Simulation summary

Ni5Ge (Cmme), (110) slab, 8.1 Å film / DFT-PBEsol / specific surface energy: 1.97 J/m^2
ZnAu3 (P-6m2), (11-20) slab, 4.4 Å film / SevenNet-0 (machine-learned potential) / specific surface energy: 0.80 J/m^2
BiAu3Mg2 (P4/mmm), (101) slab, 6.3 Å film / r2SCAN+SOC (remark: doubtful: it includes the strain energy of another functional's geometry) / specific surface energy: 0.88 J/m^2
Cu2La2O5 (Pbam), (010) slab, 20.8 Å film / DFT-PBEsol / specific surface energy: 0.65 J/m^2
AlIn2Zr (I4/mmm), (100) slab, 8.2 Å film / r2SCAN+D3(BJ) / specific surface energy: 1.64 J/m^2
SrS3 (P-42_1m), (100) slab, 16.6 Å film / DFT-PBEsol / specific surface energy: 0.43 J/m^2
Cu2RhBa (R-3m), (11-20) slab, 4.3 Å film / DFT-HSE06 (remark: doubtful: it includes the strain energy of another functional's geometry) / specific surface energy: 0.96 J/m^2
AlGa2Zr (I-4m2), (100) slab, 3.9 Å film / DFT-r2SCAN / specific surface energy: 1.66 J/m^2
LaPtAs (I41md), (110) surface, 4.5 Å film / DFT-PBEsol / specific surface energy: 1.09 J/m^2
Ga2InAs2Sb (I-4m2), (100) slab, 6.3 Å film / DFT-PBEsol / specific surface energy: 0.61 J/m^2
Ag4SiSe4 (Cm), (010) surface, 13.2 Å film / DFT-HSE06 (remark: doubtful: it includes the strain energy of another functional's geometry) / specific surface energy: 0.21 J/m^2
VTaSi (P4/nmm), (100) slab, 15.8 Å film / DFT-r2SCAN / specific surface energy: 2.95 J/m^2
Y2TeSe (P4mm), (110) surface, 5.8 Å film / vdW-DF3-opt1 (remark: doubtful: it includes the strain energy of another functional's geometry) / specific surface energy: 0.48 J/m^2
SnPd5 (R32), (10-10) slab, 5.5 Å film / DFT-HSE06 (remark: doubtful: it includes the strain energy of another functional's geometry) / specific surface energy: 1.49 J/m^2
B2 HgCa, (110) slab, 13.1 Å film / DFT-r2SCAN / specific surface energy: 0.64 J/m^2
Ga5Mg (C2/m), (110) slab, 7.3 Å film / BEEF-vdW (remark: doubtful: it includes the strain energy of another functional's geometry) / specific surface energy: 0.51 J/m^2
Pd4RuTi3 (P4/mmm), (110) slab, 6.7 Å film / DFT-r2SCAN / specific surface energy: 1.88 J/m^2
TiCuAl (P-6m2), (11-20) surface, 4.2 Å film / DFT-PBEsol / specific surface energy: 1.92 J/m^2
ordered Rb0.5K0.5CdAs (P-3m1), (11-20) slab, 11.3 Å film / MACE-MPA-0 (machine-learned potential) / specific surface energy: 0.41 J/m^2
In6Pt4Ba (I-42m), (001) slab, 14.9 Å film / r2SCAN+SOC / specific surface energy: 1.09 J/m^2
Cr4W3V (P4/mmm), (110) slab, 4.2 Å film / DFT-HSE06 (remark: doubtful: it includes the strain energy of another functional's geometry) / specific surface energy: 3.67 J/m^2
GaCoZr (P-62m), (10-10) slab, 19.8 Å film / DFT-PBEsol / specific surface energy: 2.11 J/m^2
Ca2BeN2 (I4/mmm), (100) surface, 3.5 Å film / DFT-r2SCAN / specific surface energy: 1.11 J/m^2
AuPdCa2 (Fm-3m), (110) slab, 12.5 Å film / PET-OMAD-S (machine-learned potential) / specific surface energy: 0.66 J/m^2
NaKTeBr6 (P312), (11-20) slab, 3.7 Å film / PET-OMat-S (machine-learned potential) / specific surface energy: 0.19 J/m^2
Al2CoRh (Fm-3m), (110) slab, 16.4 Å film / SevenNet-l3i5 (machine-learned potential) / specific surface energy: 1.66 J/m^2
Ti2GeO6 (P4_2/mnm), (001) slab, 13.2 Å film / DFT-r2SCAN / specific surface energy: 2.08 J/m^2
K2RbI3 (P-3m1), (10-10) slab, 13.1 Å film / HSE03 (remark: doubtful: it includes the strain energy of another functional's geometry) / specific surface energy: 0.26 J/m^2
NiCoSi (Pnma), (110) slab, 4.4 Å film / DFT-HSE06 (remark: doubtful: it includes the strain energy of another functional's geometry) / specific surface energy: 1.44 J/m^2
SnPt5 (C2/m), (100) slab, 12.5 Å film / DFT-r2SCAN / specific surface energy: 1.81 J/m^2
AlZn2Pt4La (R-3m), (10-10) slab, 6.2 Å film / DFT-HSE06 (remark: doubtful: it includes the strain energy of another functional's geometry) / specific surface energy: 1.43 J/m^2
NiTi4Ge3 (I4/mcm), (100) slab, 9.7 Å film / DFT-r2SCAN (remark: doubtful) / specific surface energy: 2.10 J/m^2